Calculated properties

* triclinic AlCu₂InS₂Se₂ (space group P1, no. 1): r2SCAN meta-GGA ΔE(VB1–VB2) 0.04 eV
* La6IrAg2 (space group P21/c): r2SCAN meta-GGA magnetization 0.044 T, spin polarization at the Fermi level -3 %